## (11-20) hexagonal tantalum vanadium boride TaVB4 surface (P6/mmm, No. 191), 6.1 Å thin film
optPBE-vdW results
density of states within about 0.2 eV of the Fermi level: 0.270 states/eV per atom

## BaCaZn (C2/m)
WC results
remark: doubtful: it relaxed to a cell whose proportions differ from the given one's by over 8%
density of states within about 0.2 eV of the Fermi level: 1.048 states/eV per atom

## (11-20) trigonal HfZr3Sb2P2 surface (P3m1, No. 156), 7.6 Å thin film
AM05 results
remark: doubtful: it includes the strain energy of another functional's geometry
surface energy: 1.7 J/m²

## monoclinic platinum tin niobium sulfide PtSnNb2S8 (Pm, No. 6), atomically thin sheet, layer count 1
r²SCAN+rVV10 results
cleavage energy: 0.3 J/m²

## triclinic magnesium palladium arsenide MgPd4As2 (P1, No. 1)
PBEsol results
lattice constant a: 5.281 Å
lattice constant b: 6.967 Å
lattice constant c: 7.167 Å

## tetragonal lanthanum platinum aluminum silicide La2Pt4Al3Si (P-4m2, No. 115), neutral La monovacancy, supercell size: 30 atoms
PBEsol results
density of states within about 0.4 eV of the Fermi level: 0.587 states/eV per atom

## tetragonal hafnium titanium carbide HfTi4C5 (I4/mmm, No. 139)
PET-MAD-S 1.6 (machine-learned potential) results
shear modulus (Hill average): 175.2 GPa
Young's modulus (Hill average): 420.2 GPa
elastic constant C11: 466.4 GPa
elastic constant C12: 130.8 GPa
elastic constant C13: 102.7 GPa
elastic constant C33: 491.8 GPa

## tetragonal La-Y-Pt compound La2YPt2 (P4/mbm, No. 127)
r²SCAN results
lattice constant a: 7.948 Å
lattice constant c: 4.143 Å

## K3H2F (Immm), Se substituting for F, 1 in 5
TASK results
net spin moment of the cell: 1.004 μB
largest spin moment on one atom: 0.503 μB

## Au3In (Fmmm)
r²SCAN results
lattice constant a: 6.073 Å
lattice constant b: 6.067 Å
lattice constant c: 16.00 Å
density: 15.90 g/cm³
mean distance to the nearest neighbour: 2.908 Å
mean distance from Au to its 12 nearest neighbours: 2.968 Å

## Mg2CuAl (P4mm), (110) surface, 8.5 Å film
WC results
density of states within about 0.2 eV of the Fermi level: 0.442 states/eV per atom

## tetragonal Pd-Au-Cu compound Pd5Au2Cu (I4/mmm, No. 139), Pt on the Pd site (next to 4 Au and 8 Pd), 1 in every 20 substituted
r²SCAN+SOC results
substitution energy: 0.0 eV

## 9R-barium ruthenate
r²SCAN results
density of states within about 0.4 eV of the Fermi level: 0.587 states/eV per atom

## (10-11) ilmenite-type magnesium metagermanate surface (R-3, No. 148), 12.3 Å thin film
SCAN results
electron affinity: 3.1 eV

## trigonal Pt-Zn-Ga compound Pt2ZnGa2 (P-3m1, No. 164), Cu on the Zn site, 1 in every 6 substituted
r²SCAN results
lattice constant a: 4.231 Å
lattice constant c: 5.191 Å
mean distance from the doped site to its 6 nearest neighbours: 2.601 Å
change in volume per atom: -0.406 %

## Ni5In (Cmmm), (100) surface, 3.6 Å film
PBEsol results
calculated band gap: 0.0 eV

## monoclinic Rh-Ni-Al compound Rh2Ni5Al7 (P2/m, No. 10), neutral Al-on-Ni antisite defect (site 2 of 3), pure-element reservoirs, 28-atom supercell
PBEsol results
defect formation energy: 1.6 eV

## tetragonal indium gallium aluminum antimonide InGaAl2Sb4 (I-4, No. 82), Pb on the In site, 1 in every 5 substituted
PBEsol results
remark: doubtful
substitution energy: 1.0 eV

## Pt5PdGe2Si (Amm2)
PET-OMAD-S (machine-learned potential) results
lowest optical phonon at the zone centre (negative if imaginary): 50.71 cm⁻¹

## monoclinic Ba3SrN2FBr (Pm, No. 6)
SevenNet-0+D3(BJ) (machine-learned potential) results
shear modulus (Hill average): 19.21 GPa
Young's modulus (Hill average): 50.59 GPa
highest zone-centre vibration of the computed cell: 347.5 cm⁻¹
energy of mixing from Ba4N2FBr and Sr4N2FBr in the R-3m structure: 11.18 meV/atom
Poisson's ratio (Hill average): 0.317
longitudinal speed of sound in a polycrystal: 3.707 km/s

## tetragonal Cs2SeF2Cl4 (I4/mmm, No. 139), neutral Se monovacancy, pure-element reservoirs, 36-atom supercell
r²SCAN results
defect formation energy: 7.6 eV

## Ca3Al4Sn2 (P31m), Ga substituting for Sn, 1 in 6
r²SCAN+SOC results
density of states within about 0.4 eV of the Fermi level: 0.309 states/eV per atom

## rhombohedral rubidium lanthanum thallium bromide RbLaTl2Br6 (R3, No. 146), Cs on the Rb site, 1 in every 4 substituted
r²SCAN results
lattice constant a: 8.338 Å
lattice constant c: 21.16 Å
mean distance from the doped site to its 6 nearest neighbours: 3.570 Å
change in volume per atom: 0.986 %

## Ti5As3 (P63/mcm), neutral As vacancy, 32-atom cell
v2-sregTM results
density of states within about 0.4 eV of the Fermi level: 0.871 states/eV per atom

## monoclinic NpSi2 (neptunium disilicide) (C2/c, No. 15), neutral Si monovacancy, Si-rich case, periodic cell with 24 atoms
PBEsol results
defect formation energy: 1.1 eV

## Ca5Mg (P4/mmm)
MEAM (force field) results
remark: without LO-TO splitting
top optical phonon: 186 cm⁻¹

## ZrSnO4 (I-4m2), (100) surface, 5.9 Å film
r²SCAN+D3(BJ)-ATM results
ionization potential: 6.6 eV

## tetragonal La-Hf compound La4Hf3 (I4/mmm, No. 139)
PET-OMAD-S (machine-learned potential) results
volume: 28 Å³ per atom

## (001) orthorhombic Ir-Ag-Zn compound IrAg2Zn8 surface (Immm, No. 71), 17.0 Å thin film
HSE06 results
density of states within about 0.2 eV of the Fermi level: 0.265 states/eV per atom

## PbO2 (Pnma), Zr substituting for Pb, 1 in 8
r²SCAN results
substitution energy: -8.1 eV

## orthorhombic barium europium nickel oxide BaEu2NiO5 (Immm, No. 71)
PBEsol results
net moment: 1.5 μB per atom

## (110) orthorhombic niobium palladium silicide NbPdSi surface (Pnma, No. 62), 9.7 Å thin film
r²SCAN results
calculated band gap: 0.0 eV